Simulation summary

At the PBEsol+DMFT level, NbV$_{3}$S$_{8}$ [Imm2] shows a theoretical energy gap of 0.0 eV.